Simulation summary

| Compound | System | Theory | Remark | ⁷⁵As isotropic hyperfine coupling constant a_iso [MHz] | Axial hyperfine interaction parameter b for ⁷⁵As (where A∥ = a + 2b) [MHz] |
|---|---|---|---|---|---|
| zinc-blende gallium monoarsenide | (V_Ga–O_As) defect complex, charge 0, spin 1, about Cs symmetry, nucleus: As with 4 Ga at 2.45 to 2.48 Å, 4.11 Å from the atom with the most spin, mean of 2 alike | PBEsol on HSE06 geometries | the isotropic part lacks core polarization; in a test radical the isotropic part was over 25% off the all-electron value | 7.20 | 7.72 |